gaseous MoO2EtCl⁺, doublet, cation of: chloro(ethyl)dioxomolybdenum / ωB97X-D3(BJ) / minimum Cl-Mo-O angle 112 deg / widest Cl–Mo–O angle 113 deg / ∠O–Mo–O 107 deg